Calculated properties

Ca2ZnO2Cl2 (space group I4/mmm), at 5 GPa
functional: GGA-PBEsol
relative volume variation: -5.914 %

GaTe, two-dimensional crystal
functional: GGA-PBE
ionisation energy: 5.3 eV